Calculated properties

PBEsol predicts that CsCuC2 (space group #123) (remark: doubtful) has a directionally averaged hole effective mass (harmonic mean) of 0.777 mₑ.

TASK predicts that Mg2Zn2Se3Te (space group #8) (remark: doubtful) has a directionally averaged hole effective mass (harmonic mean) of 0.566 mₑ.

rev-vdW-DF2 gives Ge4SSeTe2 (space group #160) a directionally averaged hole effective mass (harmonic mean) of 0.307 mₑ, a G_VRH of 21.94 GPa, an E_VRH of 55.21 GPa, an elastic stiffness constant C11 of 92.37 GPa and an elastic stiffness constant C12 of 25.35 GPa.

r2SCAN gives RbNaAuSb (space group #40) a directionally averaged hole effective mass (harmonic mean) of 0.632 mₑ.

r2SCAN gives AgMgSbO4 (space group #82) (remark: doubtful) a directionally averaged hole effective mass (harmonic mean) of 4.856 mₑ.

HSE06 predicts that SrGa4Se7 (space group #15) (remark: doubtful) has a directionally averaged hole effective mass (harmonic mean) of 1.101 mₑ.

r2SCAN+rVV10 predicts that Mn3HgTe4 (space group #160) (remark: not the ground state) has a directionally averaged hole effective mass (harmonic mean) of 0.148 mₑ and a highest spin moment of any atom of 4.645 μB.

HISS gives MnGeF6 (space group #2) (remark: doubtful) a directionally averaged hole effective mass (harmonic mean) of 2.529 mₑ.

r2SCAN predicts that Tl2PbBr2I2 (space group #12) (remark: doubtful) has a directionally averaged hole effective mass (harmonic mean) of 1.041 mₑ.

BEEF-vdW predicts that digallium pentatelluride (space group #36) has a directionally averaged hole effective mass (harmonic mean) of 0.915 mₑ.

PBEsol+D3(BJ) predicts that CsSrCO3F (space group #187) (remark: doubtful) has a directionally averaged hole effective mass (harmonic mean) of 1.949 mₑ.

LDA gives RbMgAsBr6 (space group P312) (remark: doubtful) a directionally averaged hole effective mass (harmonic mean) of 5.093 mₑ.